Simulation summary

Calculations on the (20-1) surface of Zr8C4N3 in C2/m with DFT-r2SCAN yield a γ_surf of 1.72 J/m².